Computed values

| Compound | Space group | Case | Functional | Volume [Å³ per atom] |
|---|---|---|---|---|
| AuAlSnSe4 | I-4 | - | PET-MAD-S 1.6 (machine-learned potential) | 27 |
| BiScOS2 | P4/nmm | - | PBEsol | 19 |
| LiNa2VSe4 | I-42m | - | r2SCAN | 25 |
| In5GaAl2Sb8 | Cm | - | PBEsol | 25 |
| CrPt7 | I4/mmm | - | r2SCAN | 15 |
| YAlO2S | P4mm | - | PBEsol | 14 |
| FeCo2Ge | P4/mmm | - | MACE-MPA-0 (machine-learned potential) | 12 |
| MnAl2Pb | P63/mmc | - | MACE-MPA-0 (machine-learned potential) | 19 |
| PtAu4Cu3 | Pmmm | - | PET-OMAD-S (machine-learned potential) | 15 |
| Ta2CrFeRu2 | C2/m | +3% uniaxial deformation along [100] | MACE-MPA-0 (machine-learned potential) | 15 |
| Sc6AlGaN8 | C2 | - | PET-OMAD-S (machine-learned potential) | 11 |
| Ti5Ru6 | Immm | +2% (100) biaxial strain | PET-OMAD-S (machine-learned potential) | 15 |
| TiSn2O6 | P-31c | - | rigid-ion Morse (force field) | 11 |
| Co3Pd2Fe3 | P3m1 | - | PBEsol | 12 |
| CoTi3Cu4 | P4mm | - | r2SCAN | 13 |
| SrAgO2 | P4/mmm | - | LDA+U | 14 |